Computed values

SiO2(101) (α-cristobalite, 4.9 F/nm² termination + 4.9 adsorbed HF/nm²), 1.63 nm² cell by HSE06//r2SCAN+rVV10 (remark: a rebuilt layer, which a real surface needn't reach) → E_VBM − E_vac for the upper half of the slab -10.00 eV, lowest unoccupied eigenvalue of the upper half of the slab, aligned to the vacuum level -1.64 eV